Simulation summary

1. one Ag adatom at the triangular-microfaceted B step of the Ir(111) surface: r2SCAN+rVV10 (remark: this method missed its lab check on barriers; the program warned about an electronic state) hopping activation energy on the upper side of the step, on the terrace 0.111 eV, step-edge diffusion barrier (hopping along the step's foot) 0.413 eV, interlayer hopping barrier Ea, upper step edge → lower terrace 0.366 eV, Ehrlich–Schwoebel barrier for hopping (step-descent saddle energy minus terrace saddle energy) 0.258 eV